First-principles data

amorphous Si2N2O surface bearing 1.7 NH2 groups, 3.4 OH groups and 3.4 NH groups per square nanometer, etch step (*N)(*O)2SiF + HF(g) + NH3(g) → (*N)(*O)SiF2 + *OH + NH3(g) (HF breaking the Si-O back bond, with NH3 as the proton's relay), at the Si that starts bonded to F at 1.59, O at 1.62, O at 1.62 and N at 1.70 Å, whose 1.62 Å bond breaks, 1.18 nm² cell | HSE06-D3(BJ)//r2SCAN+rVV10 (remark: r2SCAN+rVV10 missed its lab check on barriers; a higher saddle may lie on the way; its edge-sharing tetrahedra may be unusually reactive; one patch of a glass that a learned potential made; one site of one small amorphous model; the saddle covers only a later part of the step; the saddle covers only part of the step; the surface is metastable, as it has a lower form) | reverse activation barrier with respect to the adsorbed final state: 0.34 eV